Computed values

F-43m phase of GaSb with Zn-for-Ga substitution at 6.25% of the Ga positions (doping level 1.1×10²¹ cm⁻³), periodic array of neutral dopants, at the undoped r2SCAN+rVV10 lattice by r2SCAN (remark: the same calculation in HSE06 missed its lab check) -> change from spin-orbit coupling in the optical effective mass (undoped host with as many holes in rigid bands) 29 %
antimony-doped Zn2SnO4 (P4122) (Sb on 3.12% of Zn sites, 7.7 × 10²⁰ Sb atoms per cm³), periodic array of neutral dopants, site beside 4 O, at the undoped r2SCAN lattice, site symmetry 2 by r2SCAN (remark: the same calculation in HSE06 missed its lab check) -> change from spin-orbit coupling in the optical effective mass (undoped host with as many electrons in rigid bands) 0.0 %
F-43m phase of BP with Si-for-P substitution at 3.12% of the P positions (doping level 1.3×10²¹ cm⁻³), periodic array of neutral dopants, at the undoped r2SCAN lattice by r2SCAN (remark: the same calculation in HSE06 missed its lab check) -> change from spin-orbit coupling in the optical effective mass (undoped host with as many holes in rigid bands) 1 %
InSb (F-43m) with S on 6.25% of the Sb sites (9.0×10²⁰ cm⁻³), periodic array of neutral dopants, at the undoped r2SCAN+rVV10 lattice by r2SCAN (remark: the same calculation in HSE06 missed its lab check) -> change from spin-orbit coupling in the optical effective mass (undoped host with as many electrons in rigid bands) 1 %
Zn2SnO4 (P4122) with Mo at 3.1×10²¹ cm⁻³ on 12.5% of Zn sites, periodic array of neutral dopants, site beside 6 O, at the undoped r2SCAN lattice by r2SCAN (remark: the same calculation in HSE06 missed its lab check) -> change from spin-orbit coupling in the optical effective mass (undoped host with as many electrons in rigid bands) 0.0 %
F-43m phase of AlAs with Zn-for-Al substitution at 6.25% of the Al positions (doping level 1.4×10²¹ cm⁻³), periodic array of neutral dopants, at the undoped r2SCAN lattice by r2SCAN (remark: the same calculation in HSE06 missed its lab check) -> change from spin-orbit coupling in the optical effective mass (undoped host with as many holes in rigid bands) 22 %
Re-doped 2H-MoS2 (P63/mmc) with 2% of Mo sites substituted (3.7×10²⁰ cm⁻³), bulk layered crystal, periodic array of neutral dopants, at the undoped r2SCAN+rVV10 lattice by r²SCAN on r²SCAN+rVV10 geometries (remark: the same calculation in HSE06 missed its lab check) -> change from spin-orbit coupling in the optical effective mass (undoped host with as many electrons in rigid bands) 0.0 %